When Li$_8$AuCu (space group I4$_1$/a) (biaxial ε$_∥$ = +1%, (001) plane) is calculated with r2SCAN+SOC, the density of states within about 0.4 eV of the Fermi level is 0.341 states/eV per atom.
When ZrTa2W8 (space group C2/m) is calculated with HSE06, the density of states within about 0.4 eV of the Fermi level is 0.425 states/eV per atom.
We ran AM05 on FeScGe (space group I4/mmm) (ISPIN = 1) and found that its density of states within about 0.4 eV of the Fermi level is 0.635 states/eV per atom.
When InCuSbSe$_4$ (space group Imma) is calculated with PBEsol, the density of states within about 0.4 eV of the Fermi level is 0.383 states/eV per atom, the shear modulus (Hill average) is 19.76 GPa, the Young's modulus (Hill average) is 53.88 GPa, the Poisson's ratio (Hill average) is 0.364, the longitudinal speed of sound in a polycrystal is 3.899 km/s and the transverse speed of sound in a polycrystal is 1.804 km/s.